Computed values

crystal & symmetry & case & functional & remark & result & expt. \\
\hline
cubic TcIr7 & No. 225 & - & anisotropic Eliashberg theory in PBEsol & - & superconducting critical temperature Tc (anisotropic Migdal–Eliashberg) 0.9 K & - \\
tetragonal SrIF & No. 129 & - & rev-vdW-DF2 & - & V/N 27 Å³/atom & - \\
Hf2Ni & I4/mcm & - & r2SCAN meta-GGA & - & formation energy -0.3 eV/atom & - \\
SrTb2MgO5 & Immm & - & r2SCAN meta-GGA & - & V/N 13 Å³/atom & - \\
orthorhombic Sc2NiB2 & No. 65 & - & r2SCAN meta-GGA & - & net transport spin polarization along the majority-spin direction 0.0 %; ωp,min over all directions 2.77 eV; plasma frequency maximized over polarization directions 5.46 eV; resistivity scaling figure of merit ρ0 × λ 11.0 10⁻¹⁶ Ω m²; resistivity–mean free path product along the most favorable axis 8.1 10⁻¹⁶ Ω m²; (ρλ)_max (worst axis) 31.1 10⁻¹⁶ Ω m² & - \\
orthorhombic CsHgBr3 & No. 25 & - & r2SCAN+rVV10 & - & magnetization M 0.0 μB/atom & - \\
monoclinic W2MoS6 & No. 8 & - & r2SCAN+D4 & - & conduction-band effective mass 0.59 m0 & - \\
orthorhombic La2PdSn4 & No. 38 & - & r2SCAN meta-GGA & - & V/N 27 Å³/atom & - \\
ZnGeO3 ilmenite & - & - & DD-r2SCANH with spin-orbit coupling & - & theoretical E_gap 5.6 eV & - \\
K2Zr(BO3)2 & R-3m & - & HSE06, on the structure from r2SCAN & - & HSE06 electronic dielectric constant 2.92 & - \\
trigonal CoTaTe2 & No. 156 & - & r2SCAN+rVV10 & - & magnetization M 0.0 μB/atom & - \\
rhombohedral Nb2CuBe3 & No. 166 & - & r2SCAN meta-GGA & the magnetic order is undecided & magnetization M 0.0 μB/atom & - \\
cubic RbLi3TiSe4 & No. 215 & - & r2SCAN+rVV10 & - & formation energy -1.4 eV/atom & - \\
monoclinic Bi4SI2 & No. 12 & - & r2SCAN+D4 & - & closest approach in energy of the top valence band to the next lower band around the VBM 0.47 eV; hole effective mass in the lightest direction 0.11 m0; hole effective mass in the heaviest direction 0.37 m0; splitting between the top two valence bands at the VBM 0.57 eV; maximum electron or hole effective mass over all directions 0.37 m0 & - \\
cubic Li2PdAl & No. 216 & - & r2SCAN meta-GGA & - & formation energy -0.5 eV/atom & - \\
Pt3P2S8 & P-3m1 & - & G₀W₀@r2SCAN & - & minimum direct band gap Eg (G0W0 on r2SCAN) 3.12 eV; offset of the smallest direct gap above the band gap in G0W0 starting from r2SCAN 0.03 eV & - \\
rhombohedral Li2Mg2Se3 & No. 166 & temperature: 300, bands: hse06, carriers: holes, doping: 19 & AMSET (r2SCAN's bands fitted to HSE06's, with spin-orbit coupling) & - & Seebeck coefficient calculated with AMSET at 300 K and a hole concentration of 10¹⁹ cm⁻³ 254 μV/K & - \\
tetragonal CoS & No. 129 & - & DFT (PBEsol) & - & formation energy -0.5 eV/atom & CoS (P63/mmc): formation enthalpy = -80.8 kJ/mol (298 K) \\
RaSr2Ca & Fm-3m & - & isotropic Eliashberg theory in PBEsol & - & isotropic Migdal–Eliashberg critical temperature 0.0 K & - \\
LaBi3O4S2 & Pm & - & r2SCAN meta-GGA & - & magnetization M 0.0 μB/atom & - \\
rhombohedral InAsTe2 & No. 166 & - & HSE06+D3 & - & theoretical E_gap 0.0 eV & - \\
hexagonal ThGa2 & No. 191 & - & phonons alone in PBEsol, at 300 K, with spin-orbit coupling & - & electron-phonon resistivity at 300 K (SOC included) 21.22 μΩ-cm; electron mean free path at 300 K including spin-orbit coupling 21.6 nm & - \\
orthorhombic Tl2PdSe2 & No. 55 & - & HSE06 hybrid DFT & - & theoretical min. direct gap 0.84 eV & - \\
tetragonal Zn2PI & No. 122 & - & r2SCAN meta-GGA & - & magnetization M 0.0 μB/atom & - \\